DFT results

## sinoite (Si$_2$N$_2$O), complex formed by an oxygen vacancy and a silicon vacancy (VO–VSi)
HSE results
remark: the host may rearrange around v_O–v_Si(+2); a lower state of v_O–v_Si(+2) may be missing
metastable transition level above valence band (+2/+1): 2.49 eV
metastable transition level below conduction band (+2/+1): 4.11 eV

## ScInS$_2$(10$\bar{1}$10) surface [R$\bar{3}$m, No. 166], terminated by S over ScIn, from the bulk band edges
HSE results
electron affinity: 3.77 eV

## Co2ZrAl [Fm-3m], (111) surface, ending in half a plane of Co over Al and, on the other side, ending in half a plane of Co over Zr
r²SCAN results
mean surface energy: 2.59 J/m²
mean tensile surface stress averaged over directions: 2.2 N/m

## La₂Pd₃ZnSn₄ [P4̄m2], (112) surface plane, PdSn termination above La₂PdZnSn₂
r²SCAN results
tensile surface stress averaged over directions: 1.4 N/m

## Rb2RuO4 [Pnma], (101) surface, ending in half a plane of O over half a plane of O and RuO2
r²SCAN results
filled surface states above valence top: 0.59 eV
empty surface states below conduction bottom: 0.13 eV
tensile surface stress averaged over directions: -0.1 N/m

## Sr$_3$V$_2$H$_2$O$_5$(101) surface [Immm, No. 71], terminated by H over Sr and H, from the bulk band edges
r²SCAN results
ionization potential: 2.24 eV

## Sr2ZnS3 [Pnma], Sr vacancy, site 4c at 0.24 0.25 0.96
HSE results
transition level above valence band (+2/0): 0.70 eV
transition level below conduction band (+2/0): 2.68 eV
transition level above valence band (0/-2): 1.09 eV
transition level below conduction band (0/-2): 2.29 eV

## AlTaO$_4$ [I4$_1$md, No. 109], tantalum vacancy (VTa)
r²SCAN with HSE06 band edges results
remark: further charges may be stable
emission width at 300 K (hole capture at charge -4): 0.65 eV

## Zr2Ga [I4/mcm], (110) surface, ending in 2 Zr over Zr
r²SCAN results
work function: 3.35 eV

## GeVO$_2$(10$\bar{1}$1) surface [R$\bar{3}$m, No. 166], terminated by half a layer of Ge over O
r²SCAN results
moment within spheres of topmost atoms (V): 1.15 μB

## Ba$_2$MgSi$_2$O$_7$ [C2/c, No. 15], substitutional aluminum impurity at the silicon site (AlSi)
r²SCAN with HSE06 band edges results
remark: further charges may be stable
unpaired electrons (charge 0): 1
unpaired electrons (charge -1): 0.00

## B-Ta$_2$O$_5$ [C2/c, No. 15], substitutional fluorine impurity at the oxygen site (FO), 8f site at (0.11, 0.45, 0.97)
r²SCAN with HSE06 band edges results
remark: further charges may be stable
zero phonon line (hole capture at charge 0): 4.21 eV
relaxation energy (hole capture at charge 0): 0.61 eV
mean phonon energy (hole capture at charge 0): 85 meV
lower bound on the Huang Rhys factor (hole capture at charge 0): 7.2
classical barrier to nonradiative capture (hole capture at charge 0): 5.31 eV
emission peak if radiative (hole capture at charge 0): 3.60 eV

## chalcopyrite GaAs$_{0.5}$P$_{0.5}$ [I$\bar{4}$2d, No. 122], antisite arsenic on the phosphorus sublattice (AsP), in the growth environment that most promotes this defect
r²SCAN with HSE06 band edges results
formation energy with Fermi level at valence band top (charge 0): 0.06 eV

## NiPd$_3$Si$_4$(012) surface [P2$_1$/m, No. 11], terminated by 4 Si over NiPd$_3$
r²SCAN results
work function: 4.80 eV

## 4H-SiC [P63mc], Si on C's site next to interstitial N
HSE results
remark: Si_C–N_i can rearrange into a lower defect; N_i can rearrange into a lower defect
binding energy (positive if they attract) (Si_C(0) + N_i(+1) → Si_C–N_i(+1)): 1.55 eV
binding energy (positive if they attract) (Si_C(0) + N_i(-1) → Si_C–N_i(-1)): -0.03 eV

## La$_2$CuGaSe$_5$ [Cmc2$_1$, No. 36], substitutional fluorine impurity at the selenium site (FSe), on the 4a site, fractional coordinates 0, 0.31, 0.34
r²SCAN+rVV10 with HSE06 band edges results
emission width at 300 K (hole capture at charge -1): 0.43 eV

## 6H-ZnS, neutral sulfur vacancy (VS), lattice site 2a (0 0 0.13), μ_S at the S-rich limit
r²SCAN results
formation energy: 4.03 eV

## CuPdSbS$_3$ [P2$_1$2$_1$2$_1$, No. 19], substitutional tellurium impurity at the antimony site (TeSb), in the growth environment that most promotes this defect
r²SCAN with HSE06 band edges results
formation energy with Fermi level at valence band top (charge +1): -0.34 eV
formation energy with Fermi level at valence band top (charge 0): 0.55 eV
formation energy with Fermi level at valence band top (charge -1): 1.52 eV
formation energy with Fermi level at valence band top (charge -2): 3.35 eV
formation energy with Fermi level at valence band top (charge -3): 4.73 eV

## ordered MoTe$_{1.5}$Se$_{0.5}$ [Pm, No. 6]
r²SCAN+rVV10 results
formation energy: -0.39 eV/atom

## MgRhF6 [C2/m]
r²SCAN+rVV10 results
formation energy: -2.49 eV/atom

## SrCaNF [R3m, No. 160], substitutional lanthanum impurity at the strontium site (LaSr), in the growth environment that most promotes this defect
r²SCAN with HSE06 band edges results
remark: further charges may be stable
formation energy with Fermi level at valence band top (charge +1): -1.75 eV
formation energy with Fermi level at valence band top (charge -1): 3.63 eV

## Ba4Sb6O19 [I23], interstitial H
DD-RSH-CAM results
transition level above valence band (+1/0): 4.23 eV
transition level below conduction band (+1/0): 0.05 eV

## α-Mg$_2$GeO$_4$, substitutional chlorine impurity at the oxygen site (ClO), defect on 8d at 0.16, 0.52, 0.27, under the growth conditions where it forms most easily
r²SCAN with HSE06 band edges results
formation energy with Fermi level in mid gap: 1.30 eV

## Li$_4$GeO$_4$ [Cmcm, No. 63], substitutional fluorine impurity at the oxygen site (FO), 8f site at (0, 0.2, 0.51)
r²SCAN with HSE06 band edges results
zero phonon line (hole capture at charge 0): 4.29 eV
relaxation energy (hole capture at charge 0): 2.07 eV
mean phonon energy (hole capture at charge 0): 57 meV
lower bound on the Huang Rhys factor (hole capture at charge 0): 36.4
classical barrier to nonradiative capture (hole capture at charge 0): 0.60 eV
emission peak if radiative (hole capture at charge 0): 2.22 eV

## zinc-blende InP [F-43m], Cd on In's site next to Zn on In's site
HSE results
remark: shallow levels aren't counted
lowest stable charge: -2 e

## V6CoGa [Pm-3], (110) surface, ending in half a plane of V over 2 V and CoGa
r²SCAN results
outer atoms move out from slab middle (V): -0.30 Å

## tetragonal Ba$_2$YTaO$_6$, yttrium vacancy (VY), in the growth environment that most promotes this defect
r²SCAN with HSE06 band edges results
remark: further charges may be stable
formation energy with Fermi level at valence band top (charge +1): 2.75 eV
formation energy with Fermi level at valence band top (charge 0): 4.21 eV
formation energy with Fermi level at valence band top (charge -1): 6.28 eV
formation energy with Fermi level at valence band top (charge -3): 7.97 eV

## TlBe$_2$(BO$_3$)F$_2$(01$\bar{1}$2) surface [R32, No. 155], terminated by F over Be, from the bulk band edges
r²SCAN results
ionization potential: 6.34 eV

## fluorite-type CaF$_2$, La$_{\mathrm{i}}$ diffusion, q=+3
r²SCAN results
migration barrier (in all three dimensions): 3.13 eV

## Ga(IO$_3$)$_3$ [P6$_3$, No. 173], interstitial hydrogen atom (H$_{\mathrm{i}}$)
HSE results
transition level above valence band (+1/-1): 3.26 eV
transition level below conduction band (+1/-1): 1.64 eV

## rubidium hexachloroplatinate [Fm-3m, no. 225], V_{Pt} defect, optimal growth conditions for forming the defect
r²SCAN+rVV10 with HSE06 band edges results
formation energy with Fermi level at valence band top (charge +2): 3.81 eV
formation energy with Fermi level at valence band top (charge +1): 4.33 eV
formation energy with Fermi level at valence band top (charge 0): 5.22 eV
formation energy with Fermi level at valence band top (charge -1): 7.36 eV
formation energy with Fermi level at valence band top (charge -2): 10.10 eV
formation energy with Fermi level at valence band top (charge -3): 14.05 eV

## ZnInAlO$_4$ [Cmcm, No. 63], substitutional lithium impurity at the zinc site (LiZn)
r²SCAN with HSE06 band edges results
remark: further charges may be stable
transition level above valence band (0/-1): 1.31 eV
transition level below conduction band (0/-1): 2.02 eV